B2CTe (space group I-42d); PET-OMat-S (machine-learned potential); lowest zone-center optical phonon frequency (negative if imaginary) 175.4 cm⁻¹